Simulation summary

crystal; symmetry; functional; absorption of a small sphere in water (400 to 700 nm) [μm²/μm³]; absorption of a small sphere in water (700 to 1350 nm) [μm²/μm³]
tetragonal Pd9In2Bi; P4/mmm, No. 123; r²SCAN; 14; 3.1
NiCu5Ga2; P4/mmm; r²SCAN; 22; 3.4
hexagonal CeCuSi; P63/mmc, No. 194; r²SCAN; 19; 5.1
Zr7Rh2Pt2; Imm2; r²SCAN; 16; 4.5
tetragonal MgZr; P4/nmm, No. 129; r²SCAN; 12; 3.7
tetragonal PdPt4Sb2; P4/mmm, No. 123; r²SCAN; 12; 5.2
orthorhombic Th2Ru2Tl; Cmmm, No. 65; r²SCAN; 11; 5.0
TaNi2Cu; Pmmn; r²SCAN; 9.6; 4.0
orthorhombic V6W5Al; Cmmm, No. 65; r²SCAN; 11; 3.3
rhombohedral La2MnAl3; R-3m, No. 166; r²SCAN; 15; 3.9
Pt12Si5; I4/m; r²SCAN; 15; 4.5
orthorhombic TiRh2; Cmmm, No. 65; r²SCAN; 7.5; 3.1
cubic Ti2CuZn; Fm-3m, No. 225; r²SCAN; 17; 6.6
monoclinic Y6GeAs3S2; C2/m, No. 12; r²SCAN; 13; 8.3
In5Ga2; P-1; r²SCAN; 5.7; 1.5
hexagonal Zr3Cu3Al2; P-62m, No. 189; r²SCAN; 15; 5.8